First-principles data

DFT (r2SCAN) run on tetragonal BiAg₂NaO₄ (space group P4/nmm) finished: N(E_F) with SOC = 0.24 per eV per atom
DFT (r2SCAN) run on CaAuZn2 (space group Cmcm) finished: N(E_F) with SOC = 0.45 per eV per atom
DFT (r2SCAN) run on tetragonal SnNi₁₄V (space group P4/mmm) finished: N(E_F) with SOC = 1.16 per eV per atom
DFT (r2SCAN) run on Ag6AuGa (space group P4/mmm) finished: N(E_F) with SOC = 0.25 per eV per atom
r2SCAN+rVV10 run on SrAg2SbCl8 (space group P2/m) finished: N(E_F) with SOC = 0.25 per eV per atom
DFT (r2SCAN) run on tetragonal Ga₅AuCo₄ (space group P4/mmm) finished: N(E_F) with SOC = 0.31 per eV per atom
DFT (r2SCAN) run on orthorhombic In₁₆Pt₇Tb₂ (space group Cmmm) finished: N(E_F) with SOC = 0.39 per eV per atom
DFT (r2SCAN) run on rhombohedral Pt₂Pd₂Ni (space group R3̄m) finished: N(E_F) with SOC = 0.93 per eV per atom
DFT (r2SCAN) run on SrAuZn2Al (space group I4mm) finished: N(E_F) with SOC = 0.47 per eV per atom
DFT (r2SCAN) run on orthorhombic Sn₄Ni (space group Fddd) finished: N(E_F) with SOC = 0.43 per eV per atom
DFT (r2SCAN) run on hexagonal Al₃IrY₃Ge₂ (space group P6̄2m) finished: N(E_F) with SOC = 0.24 per eV per atom
DFT (r2SCAN) run on orthorhombic Mo₆W₅Sc (space group Immm) finished: N(E_F) with SOC = 0.52 per eV per atom
r2SCAN+U run on triclinic Bi₄CoFe₃O₂₄As₄ (space group P1̄) finished: N(E_F) with SOC = 0.13 per eV per atom
r2SCAN+rVV10 run on Fr3TlAs (space group Cmcm) finished: N(E_F) with SOC = 0.54 per eV per atom
DFT (r2SCAN) run on tetragonal PtCaBa (space group P4/nmm) finished: N(E_F) with SOC = 0.39 per eV per atom
DFT (r2SCAN) run on monoclinic Ir₂La₃O (space group C2/c) finished: N(E_F) with SOC = 0.43 per eV per atom, cohesive energy per atom with spin-orbit coupling (SOC) = 5.98 eV per atom
DFT (r2SCAN) run on monoclinic SnZn₃Ir₂Ca₂ (space group Cm) finished: N(E_F) with SOC = 0.49 per eV per atom
DFT (r2SCAN) run on tetragonal Ga₃Pt₁₂Co (space group P4/mmm) finished: N(E_F) with SOC = 0.70 per eV per atom
DFT (r2SCAN) run on tetragonal BePt₂Nb (space group P4/mmm) finished: N(E_F) with SOC = 0.36 per eV per atom, cohesive energy per atom with spin-orbit coupling (SOC) = 5.88 eV per atom
DFT (r2SCAN) run on ZrTa2NbB4 (space group Pmm2) finished: N(E_F) with SOC = 0.22 per eV per atom, cohesive energy per atom with spin-orbit coupling (SOC) = 7.30 eV per atom
DFT (r2SCAN) run on orthorhombic SnPt₁₄Pd (space group Amm2) finished: N(E_F) with SOC = 1.35 per eV per atom
DFT (r2SCAN) run on tetragonal PtPdZr₆ (space group I4/mmm) finished: N(E_F) with SOC = 0.71 per eV per atom
DFT (r2SCAN) run on orthorhombic ordered Ta₀.₇₅Nb₀.₂₅ (space group Cmcm) finished: N(E_F) with SOC = 1.34 per eV per atom, cohesive energy per atom with spin-orbit coupling (SOC) = 7.23 eV per atom
DFT (r2SCAN) run on orthorhombic Zn₂AuMgSr (space group Imm2) finished: N(E_F) with SOC = 0.52 per eV per atom